Simulation summary

crystal	space group	theory	energy of formation [eV per atom]
CaRuIrSi2	No. 119	r2SCAN+SOC	-0.9